Computed values

When V$_\text{Ga}$ in β-gallium oxide (space group C2/m) (charge -2, spin 1/2, on the Ga site with 4 O at a mean 1.84 Å, about Cs symmetry, nucleus: Ga with 6 O at 1.92 to 2.05 Å, part of the defect, 3.64 Å from the atom with the most spin) is calculated with DD-PBE0 on HSE06 geometries (remark: the state is in doubt; the isotropic part lacks core polarization), the isotropic ⁶⁹Ga hyperfine coupling a is -1.29 MHz and the axial ⁶⁹Ga hyperfine coupling b (A∥ = a + 2b) is 0.40 MHz.

We ran DD-PBE0 on HSE06 geometries on the V$_\text{Ga}$-H$_\text{i}$ complex in InGaZnO$_{4}$ (IGZO) (space group P2/m) (Ga and Zn ordered in rows, charge -1, spin 1/2, about C1 symmetry, nucleus: Ga with 5 O at 1.89 to 2.15 Å, 3.86 Å from the atom with the most spin) (remark: this charge is never the stable one; the isotropic part lacks core polarization) and found that its isotropic ⁶⁹Ga hyperfine coupling a is -12.5 MHz and its axial ⁶⁹Ga hyperfine coupling b (A∥ = a + 2b) is 1.53 MHz.

When the O$_\text{N}$-V$_\text{Ga}$ complex in GaN (gallium nitride) (charge +1, spin 3/2, about Cs symmetry, nucleus: Ga with 4 N at 1.93 to 1.94 Å, 1.93 Å from the atom with the most spin, mean of 2 alike, the lower in isotropic coupling's size of 2 such) is calculated with r²SCAN on HSE06 geometries (remark: a state with opposed spins is lower; the ground state is unsure; the isotropic part lacks core polarization; in a test radical the isotropic part was over 25% off the all-electron value), the isotropic ⁶⁹Ga hyperfine coupling a is -37.0 MHz and the axial ⁶⁹Ga hyperfine coupling b (A∥ = a + 2b) is -0.33 MHz.

We ran HSE06 hybrid DFT on the V$_\text{As}$-V$_\text{Ga}$ complex in GaAs (gallium arsenide) (charge +1, spin 1/2, about Cs symmetry, nucleus: Ga with 4 As at 2.44 to 2.48 Å, 2.45 Å from the atom with the most spin, mean of 2 alike) (remark: sensitive to the k-mesh; the isotropic part lacks core polarization) and found that its isotropic ⁶⁹Ga hyperfine coupling a is -37.8 MHz and its axial ⁶⁹Ga hyperfine coupling b (A∥ = a + 2b) is 7.25 MHz.

When V$_\text{Ga}$ in GaP (gallium phosphide) (charge -1, spin 1, about C3v symmetry, nucleus: Ga with 4 P at 2.36 to 2.39 Å, 2.36 Å from the atom with the most spin, mean of 6 alike) is calculated with r²SCAN on HSE06 geometries (remark: the isotropic part lacks core polarization; in a test radical the isotropic part was over 25% off the all-electron value), the isotropic ⁶⁹Ga hyperfine coupling a is -9.58 MHz and the axial ⁶⁹Ga hyperfine coupling b (A∥ = a + 2b) is 2.63 MHz.